formula & case & functional & remark & ⁷¹Ga quadrupole coupling C_Q (eQV_zz/h) [MHz] & η (EFG) \\
\hline
amorphous oxide of Ga and Zn in the atomic ratio 2:1 & Ga atom (bonded to 4 O; 3.34 Å from the defect) at an O vacancy holding one H (charge -1; as H on metal; the missing O was bonded to 2 Ga and 1 Zn; nearest metals Ga at 1.8 Å, Ga at 1.9 Å, Ga at 3.1 Å, Ga at 3.1 Å and Zn at 3.3 Å) & r²SCAN & such values missed their lab check; a learned potential made the glass; metals trap two of the electrons & -6.1 & 0.89 \\
amorphous oxide of In and Ga in the atomic ratio 1:5 & Ga atom (with a share of the trapped electrons; neighbours O at 1.86, 1.88 and 1.92 Å; nearest metal Ga at 2.59 Å; 1.59 Å from the defect) at an O vacancy (charge 0; the missing O was bonded to 3 Ga; nearest metals Ga at 1.4 Å, Ga at 1.6 Å, Ga at 2.8 Å, Ga at 3.2 Å and Ga at 3.4 Å) & r²SCAN & such values missed their lab check; a learned potential made the glass; the sign means little, as η is near 1 & 10.8 & 0.79 \\